* VF2 (P-3m1), temperature: 300: r²SCAN+U+rVV10 (remark: without scattering by spins) lattice thermal conductivity κl along the highest-conductivity direction at 300 K, calculated using r²SCAN+U with a dispersion correction 33.0 W/mK, average κL at 300 K without isotope scattering (r2SCAN+U, phonon BTE) 23.30 W/mK, r2SCAN+U phonon thermal conductivity in the a direction at 300 K from Boltzmann transport theory 33.03 W/mK, b-axis lattice thermal conductivity κl at T = 300 K from Boltzmann transport theory at the r²SCAN+U level 33.03 W/mK, c-axis lattice thermal conductivity at 300 K from the Boltzmann transport equation with r2SCAN+U 3.84 W/mK